First-principles data

When AlHTe [P1] is calculated with r²SCAN+rVV10, the volume is 26.2 Å³/atom.

When PuK2CsBr6 [P21/c] is calculated with r²SCAN+U, the volume is 40.6 Å³/atom.

When Sn2Rh4Sc [R-3m] is calculated with r2SCAN, the volume is 17.3 Å³/atom.

When Zn2Pt4Rh3 [C2/m] is calculated with r2SCAN, the volume is 14.3 Å³/atom.

When Fe6CaGe6 [Immm] is calculated with r2SCAN, the volume is 14.2 Å³/atom.

We ran r2SCAN on Zn15Mn2Sc2 [R-3m] and found that its volume is 15.0 Å³/atom.

When Sr2LaPt [P4/nmm] is calculated with r2SCAN, the volume is 41.5 Å³/atom.

When CuPt4Nb5 [P4/mmm] is calculated with r2SCAN, the volume is 15.9 Å³/atom.

When PaCrO5 [C2] is calculated with r2SCAN, the volume is 12.8 Å³/atom.

We ran r2SCAN on In2MgCa3 [Cmmm] and found that its volume is 29.0 Å³/atom.

When Ni7GeSi2 [I4/mmm] is calculated with r2SCAN, the volume is 11.7 Å³/atom.

When Sn2Mg2SrBa [P-3m1] is calculated with r2SCAN, the volume is 32.2 Å³/atom.

We ran r²SCAN+rVV10 on AuRb2Sb [Cmcm] and found that its volume is 36.5 Å³/atom.

When Ga3NaK2F12 [R-3m] is calculated with r2SCAN, the volume is 14.6 Å³/atom.

When Y3Rh7Cu2 [R-3m] is calculated with r2SCAN, the volume is 16.7 Å³/atom.

We ran r²SCAN+rVV10 on C16H12N2O [P1] and found that its volume is 10.3 Å³/atom.

When CsAgHgCl4 [P21/m] is calculated with r²SCAN+rVV10, the volume is 29.2 Å³/atom.

When GaZn2Au [P21/m] is calculated with r2SCAN, the volume is 16.6 Å³/atom.

We ran r²SCAN+U on U2AmO6 [P2] and found that its volume is 13.5 Å³/atom.

We ran r2SCAN on Sc3Zr4Al [Immm] and found that its volume is 22.9 Å³/atom.

We ran r2SCAN on Pt8Rh2Mg [C2/m] and found that its volume is 15.0 Å³/atom.

When AlBiCaO4 [Cmcm] is calculated with r2SCAN, the volume is 14.2 Å³/atom.

When NpTl2CsI8 [P-1] is calculated with r²SCAN+U, the volume is 44.9 Å³/atom.

We ran r2SCAN on Pt2Sr3P4 [C2/m] and found that its volume is 21.6 Å³/atom.